DFT results

vdW-DF-cx gives NaLi2P (space group Fm-3m) a mean electron effective mass of 0.31 m_e. GGA-PBEsol predicts that W2Ti4C5Si (space group P3m1, No. 156) (keeping the W2Mo4C5Si lattice) has a calculated band gap of 0.00 eV. HSE gives KSnH (space group Ama2, No. 40) a lowest optical phonon at the zone centre (negative if imaginary) of 17.77 cm⁻¹. vdW-DF3-opt1 gives Ca2AuGa (space group Fm-3m, No. 225) a volume of 23.1 Å³/atom. HSE predicts that HfAuGa (space group F-43m) has a lattice constant a of 6.235 Å, a density of 12.20 g/cm³, a mean distance to the nearest neighbour of 2.700 Å and a mean distance from Ga to its 4 nearest neighbours of 2.700 Å. TM predicts that Al2AsSb (space group P3m1) (+1% biaxial strain in the (0001) plane, other dimensions held) has an energy relative to the unstrained cell of 2.444 meV/atom and a mean in-plane stress, positive in tension of 1.499 GPa. GGA-PBEsol gives WTiSiC3 (space group P3m1, No. 156) a lowest optical phonon at the zone centre (negative if imaginary) of 69.72 cm⁻¹. GGA-PBEsol predicts that Y2GaAlC (space group P4/mmm) has a volume of 18.8 Å³/atom.